Computed values

rev-vdW-DF2//r²SCAN+rVV10 gives the reaction [C2H5S]* + Hf(NMe2)4 → NMe2* + [C2H5S]Hf(NMe2)3 (Hf(NMe2)4 = tetrakis(dimethylamido)hafnium) at a full inhibitor layer of ethanethiol (bound by EtSH → C2H5S* + ½ H2; 6.1 per nm²) on clean (111) surface of copper (1.48 nm² periodic slab model) (remark: not checked against measurements; a surface atom is drawn up, over an unknown barrier) an E(adsorbed products) − E(separated reactants) of 1.45 eV and a ΔE_r for non-interacting reactants going to non-interacting products of 1.59 eV.

r²SCAN+rVV10 predicts that the reaction Si-H + H2 → Si-H + H2 of one molecule with one Si-H bond in a-Si:H supercell of composition H12Si108 (hydrogen atomic fraction 10%) (attack on Si at one representative 1.5 Å bond, its nearest-neighbour distances being 1.50 Å to H and 2.33, 2.35 and 2.48 Å to Si, with the outgoing H attached to 1 Si) (remark: this method missed its lab check on reaction energies; a learned potential made the glass; some cells of the glass have a lower form; an exchange, so it measures only a rearrangement of the glass) has an overall reaction energy from the separated molecule and glass to the reacted glass and gaseous by-product (negative if exothermic) of 0.00 eV.

RPBE//rev-vdW-DF2 gives N2(ads) → 2 N(ads) on Ru(0001) (remark: not checked against measurements) a reaction energy with each species adsorbed separately of -1.19 eV.

rev-vdW-DF2 predicts that C2H5(ads) → CH3CH(ads) + H(ads) on Si-terminated IrSi(011) (axes b < a < c) (remark: not checked against measurements) has a reaction energy with each species adsorbed separately of 0.50 eV.

ωB97M-V//r²SCAN+rVV10 gives the reaction [C2H3O2]* + HfCp2Me2 → Me* + [C2H3O2]Hf(C5H5)2Me (HfCp2Me2 = bis(cyclopentadienyl)dimethylhafnium) at a full inhibitor layer of acetic acid (bound by AcOH + NH2* → C2H3O2* + NH3; 4.3 per nm²) on amorphous Si3N4, surface groups: 4.3 NH2/nm² + 4.3 NH/nm² (1.16 nm² periodic slab model) (remark: not checked against measurements; its edge-sharing tetrahedra may be unusually reactive; one patch of a glass that a learned potential made; other bonds change too; the slab has a lower form) an E(adsorbed products) − E(separated reactants) of -1.29 eV and a ΔE_r for non-interacting reactants going to non-interacting products of -0.69 eV.

RPBE//rev-vdW-DF2 predicts that the decomposition of chemisorbed or physisorbed CH3CHCH2 to surface-bound CH3CHCH and H on Al/Sc-terminated Al3Sc(111) (remark: not checked against measurements) has a reaction energy with each species adsorbed separately of 0.00 eV.

r²SCAN+rVV10//rev-vdW-DF2 predicts that AlH2(N(CH3)3)(ads) → AlH2(ads) + N(CH3)3(ads) on IrAl(110) (Al/Ir-terminated) (remark: this method puts whole depositions too far uphill; a bond is so stretched that an adsorbate may be little more than its pieces) has a reaction energy with each species adsorbed separately of 0.20 eV.

HSE06-D3(BJ)//r²SCAN+rVV10 predicts that the reaction Mo(cht)(CO)3 → Mo(cht)(CO)2* + CO (Mo(cht)(CO)3 = tricarbonyl(cycloheptatriene)molybdenum) at a full inhibitor layer of (dimethylamino)trimethylsilane (bound by SiMe3(NMe2) + H* → SiC3H9* + C2H7N; 2.8 per nm²), less one molecule per cell, on a-SiO2 with a surface OH coverage of 4.1 per nm² (1.45 nm² periodic slab model) (remark: not checked against measurements; one patch of a glass that a learned potential made; the slab has a lower form) has an E(adsorbed products) − E(separated reactants) of 0.71 eV and a ΔE_r for non-interacting reactants going to non-interacting products of 0.86 eV.

optB88-vdW//rev-vdW-DF2 predicts that cyclo[C(CH2CH3)(SiCl3)CHCHCHCH]* to cyclo[C(CH2CH3)(SiCl2)CHCHCHCH]* + Cl* over Ni-terminated δ-Ni2Si(100) (axes b < a < c) (remark: not checked against measurements) has a reaction energy with each species adsorbed separately of -1.19 eV.

r²SCAN+rVV10//rev-vdW-DF2 predicts that HCl* + O* → OH* + Cl* on NiSi (111), mixed Ni–Si terminated surface (remark: not checked against measurements) has a reaction energy with each species adsorbed separately of -1.57 eV.

optB88-vdW//rev-vdW-DF2 gives the reaction Ru(chd)(CO)3* → Ru(cyclo[CH2CHCHCHCHCH])(CO)3* + H* on Al-terminated RuAl(100) (chd: 1,3-cyclohexadiene) (remark: this method puts whole depositions too far uphill; an adsorbed state has a lower form, perhaps behind a barrier) a reaction energy with each species adsorbed separately of -0.52 eV.

RPBE//r²SCAN+rVV10 predicts that the etch step *WF3 + *F → WF4(g) (the W is an adatom, and takes F from the terrace) on W(110) whose terrace holds 8.0 F atoms per nm² (in-plane supercell area: 1.13 nm2) (remark: not checked against measurements; a structure isn't fully relaxed) has a ΔE to the separated products of 2.67 eV and a desorption energy of the product molecule of 2.55 eV.

r²SCAN+rVV10//rev-vdW-DF2 gives surface decomposition of SiBr2N(CH3)2* to SiBrN(CH3)2* + Br* on the Si termination of tetragonal-phase WSi2(112) (remark: not checked against measurements) a reaction energy with each species adsorbed separately of -0.21 eV.

r²SCAN+rVV10 predicts that the reaction N-H* + MoCp2H2 → N-MoH(C5H5)2* + H2 (MoCp2H2 = bis(cyclopentadienyl)dihydridomolybdenum) on AlN(0001), with NH2 on three in four of the top Al atoms and NH3 on the rest (1.00 nm² cell) (remark: not checked against measurements; other bonds change too; the polar slab has an unscreened field) has a ΔE_r for non-interacting reactants going to non-interacting products of 1.85 eV.

RPBE//r²SCAN+rVV10 predicts that the reaction O-H* + Sn(NMe2)4 → O-Sn(NMe2)3* + HNMe2 (first ligand exchange) on rutile SnO2(110), hydroxylated with 4.7 terminal OH/nm² and 4.7 bridging OH/nm² (1.29 nm² simulation cell) (remark: not checked against measurements; other bonds change too; sensitive to the slab's thickness) has an energy change on going from the separated reactants to the separated products of 0.03 eV, a ΔE_rxn from the separated reactants to the adsorbed products, prior to desorption of 0.26 eV and a desorption energy E_des (gaseous product) of -0.23 eV.

PBE0-D3(BJ) on r²SCAN+rVV10 geometries predicts that the reaction Si-O + H2O → Si-OH + H-O of one molecule with one Si-O bond in non-crystalline Si4O5N2 (one bond chosen as representative, 1.61 Å long, coordination 3 O + 1 N at the attacked Si and 2 Si at the leaving O, angle at that O 149°) (remark: the same calculation in r2SCAN+rVV10 missed its lab check on reaction energies; a learned potential made the glass; other bonds change too) has a ΔE_r with respect to the isolated gas molecule and the empty glass host (exothermic if < 0) of 1.15 eV.

RPBE//rev-vdW-DF2 gives CH3CCHCC* dissociation into CH3CCH* and C2* on Mo(321) (remark: not checked against measurements) a reaction energy with each species adsorbed separately of -0.66 eV.

rev-vdW-DF2 predicts that the reaction CH3NCH* → CH2NCH* + H* on N-terminated ε-TaN(10-11) (remark: not checked against measurements) has a reaction energy with each species adsorbed separately of -0.49 eV.

r²SCAN+rVV10 gives the etch step (*NH)2(*O)Si(OH) + HCl(g) → (*NH)(*O)SiCl(OH) + *NH2 (HCl breaking the Si-N back bond) on amorphous Si2N2O with 1.7 NH2, 3.4 OH and 3.4 NH per nm² (at the Si that starts bonded to O at 1.62, O at 1.66, N at 1.70 and N at 1.73 Å, whose 1.73 Å bond breaks, 1.18 nm² cell) (remark: not checked against measurements; its edge-sharing tetrahedra may be unusually reactive; one patch of a glass that a learned potential made; one site of one small amorphous model; the surface is metastable, as it has a lower form) a ΔE (separated reactants → product) of -0.64 eV.

RPBE//rev-vdW-DF2 gives the decomposition of chemisorbed or physisorbed CH2OH to surface-bound HCHO and H on Al/Co-terminated CoAl(110) (remark: not checked against measurements) a reaction energy with each species adsorbed separately of -0.80 eV.

rev-vdW-DF2 gives BH2OC(CH3)(CHC(CH3)(O))* → BHOC(CH3)(CHC(CH3)(O))* + H* on Rh(211) (remark: not checked against measurements; a bond is so stretched that an adsorbate may be little more than its pieces) a reaction energy with each species adsorbed separately of -0.24 eV.

rev-vdW-DF2 gives the reaction SiH2N(CH3)2* → SiHN(CH3)2* + H* on Si-terminated ZrSi2(021) (axes c < a < b) (remark: not checked against measurements) a reaction energy with each species adsorbed separately of -0.31 eV.

r²SCAN+rVV10//rev-vdW-DF2 predicts that the reaction SiI3OC(CH3)(CHC(CH3)(O))* → SiI2OC(CH3)(CHC(CH3)(O))* + I* on Si-terminated PtSi(011) (axes b < a < c) (remark: not checked against measurements; a lower, chelated state may have been missed) has a reaction energy with each species adsorbed separately of -1.71 eV.

optB88-vdW//r²SCAN+rVV10 predicts that the reaction Si-H* + GeH4 → Si-GeH3* + H2 on H/Si(110) (1 H on each first-layer Si) (1.25 nm² periodic slab model) (remark: not checked against measurements) has a reaction energy (from the separated reactants to the separated products, with the product in its lowest form found) of -0.28 eV.